HSE predicts that a Cu-for-Au substitution in Ta₂AuAl in No. 71 (1 in 9) (remark: doubtful: it includes the strain energy of another functional's geometry) has an energy of substitution of 0.81 eV.
HSE gives the (010) surface of AgZnInSe3 in Cm (6.2 Å film) a theoretical E_gap of 2.07 eV.
r²SCAN gives Nb₂MoSiGe in No. 26 a polycrystalline transverse sound velocity of 3.804 km/s and an elastic-constant Debye temperature T_D of 502.1 K.
r²SCAN gives a Cr-for-Ta substitution in L12 TaRh₃ (1 in 8) a DOS near E_F (about ±0.4 eV) of 0.623 states/eV per atom.
OFR2 predicts that Co₆GaAl₅(0 1 0) surface in No. 65 (18.0 Å film) (remark: doubtful: it includes the strain energy of another functional's geometry) has a surface energy per unit area of 2.31 J m-2.
r²SCAN gives a Nb-for-Ta substitution (site 1 of 2) in HfTa₃C₄ in No. 139 (1 in 12) a DOS near E_F (about ±0.4 eV) of 0.277 states/eV per atom.
GGA-PBEsol predicts that Sr₂Pd₃ in No. 64 has a lowest ω_opt(Γ) (< 0 if imaginary) of 51.32 cm^-1.
r2SCAN+SOC predicts that Ta₅Ru(1 1 0) surface in No. 123 (4.5 Å film) has a DOS near E_F (about ±0.2 eV) of 1.252 states/eV per atom.
LDA predicts that VSn(0 0 1) surface in No. 139 (22.3 Å film) has a DOS near E_F (about ±0.2 eV) of 0.701 states/eV per atom.
HSE predicts that a B-for-C substitution (next to 2 Ta and 4 Ti) in Ti₂TaNbC₄ in No. 47 (1 in 16) has an energy of substitution of 0.63 eV.
r²SCAN gives WCo(10-10) surface in No. 194 (12.4 Å film) a surface energy per unit area of 3.36 J m-2.
vdW-DF-cx predicts that Pd₂Zn₃Al₂ in No. 12 has a DOS near E_F (about ±0.2 eV) of 0.190 states/eV per atom.
HSE predicts that BaVO₂H in No. 47 has a DOS near E_F (about ±0.4 eV) of 0.007 states/eV per atom and a highest spin magnetic moment among all atomic sites of 1.575 Bohr magnetons.
optPBE-vdW predicts that Hf₄Te₃SH₄Br₄ in No. 160 has a cell volume per atom of 21.1 A^3/atom.
TM predicts that Ta₂VO₆(0 1 0) surface in No. 12 (5.6 Å film) has a magnetic moment of 0.33 μB/atom.
HSE gives neutral antisite Se on the Bi sublattice (site 1 of 2) in Pb₇Bi₄Se₁₃ in No. 2 (48-atom cell, from the pure elements) (remark: doubtful: it includes the strain energy of another functional's geometry) a formation energy E_f of 2.00 eV.